DFT results

AM05 predicts that Fe substituting for Ti (Fe_Ti) in NiAs-type SeTi in P63/mmc (1 in 18) has a N(E) within ~0.4 eV of EF of 0.915 states/eV per atom, a degree of spin polarisation around EF of -4.11 %, a total magnetization of the cell of 2.021 Bohr magnetons and a largest atomic spin magnetic moment of 2.679 Bohr magnetons.
HSE06 gives a (11-20)-oriented AcCuO6Te surface in P312 (10.4 Å film) a calculated energy gap of 1.7 eV.
LDA gives a (100)-oriented D0a NbPt3 surface (4.6 Å film) a N(E) within ~0.2 eV of EF of 0.937 states/eV per atom.
AM05 predicts that a (111) thin film of NbW (about 7 Å thick, with Mo for the outermost Nb) has a work function φ of 3.7 eV.